## hydroxylated monoclinic HfO2(-111) surface with 2.3 terminal and 2.3 bridging OH groups per nm², reaction O-H* + Ru(EtCp)2 → O-Ru(EtCp)* + EtCpH (Ru(EtCp)2 = bis(ethylcyclopentadienyl)ruthenium), in-plane cell area 1.31 nm², pressure of the gas 10 Pa
transition-state theory on r2SCAN+rVV10 results
remark: this method missed its lab check on sticking probabilities; an upper limit
log10 of the net rate per site in s⁻¹ at 150 °C, ignoring competing reactions: -14.1
log10 of the net rate per site in s⁻¹ at 250 °C, ignoring competing reactions: -10.5
log10 of the net rate per site in s⁻¹ at 350 °C, ignoring competing reactions: -8.4
log10 of the net rate per site in s⁻¹ at 450 °C, ignoring competing reactions: -7.2

## clean TiN(100) surface, (1,3-cyclohexadiene)(p-cymene)ruthenium adsorbed on a full inhibitor layer of acetylacetone (enol) (bound by Hacac → C5H7O2* + ½ H2; 3.4 per nm²), 1.78 nm² supercell
transition-state theory on rev-vdW-DF2//r2SCAN+rVV10 results
remark: not checked against measurements; its electronic state is in doubt; with estimated vibrations
log10 of the first-order rate constant for molecular desorption in s⁻¹ at 150 °C: 12.6

## amorphous SiO2 with 4.1 OH per nm², dicarbonyl(cyclopentadienyl)cobalt adsorbed on a full inhibitor layer of acetic acid (bound by AcOH + OH* → C2H3O2* + H2O; 3.4 per nm²), 1.45 nm² cell
transition-state theory on ωB97M-V//r2SCAN+rVV10 results
remark: not checked against measurements; one patch of a glass that a learned potential made; the slab has a lower form; with estimated vibrations
Arrhenius desorption activation energy of the intact molecule at 250 °C: 0.61 eV
log10 of the first-order rate constant for molecular desorption in s⁻¹ at 150 °C: 9.9
log10 of the first-order rate constant for molecular desorption in s⁻¹ at 250 °C: 11.3
log10 of the first-order rate constant for molecular desorption in s⁻¹ at 350 °C: 12.2